[DFT-r2SCAN] NiCrZnO4 (Imma, no. 74), S atom occupying an O lattice site (next to 1 Cr, 2 Ni and 1 Zn), on 1 of 16 sublattice sites: N(E) within ~0.4 eV of E_F = 0.303 states/eV per atom, spin polarization around the Fermi energy = 99.71 %, total magnetic moment per cell = 16 Bohr magnetons, highest spin magnetic moment among all atomic sites = 2.483 Bohr magnetons
[MS-B86bl] V2Ta4C3 (P3m1, no. 156): N(E) within ~0.4 eV of E_F = 0.385 states/eV per atom
[AM05] Au4Pd2Sr (I4/mmm, no. 139), neutral vacancy on the Pd sublattice, 28-atom supercell: N(E) within ~0.4 eV of E_F = 0.359 states/eV per atom
[DFT-r2SCAN] Mo2V2S5Te3 (P3m1), neutral Mo vacancy (next to 6 S), 36-atom cell: N(E) within ~0.4 eV of E_F = 0.383 states/eV per atom, spin polarization around the Fermi energy = 1.07 %, total magnetic moment per cell = 6.103 Bohr magnetons, highest spin magnetic moment among all atomic sites = 1.149 Bohr magnetons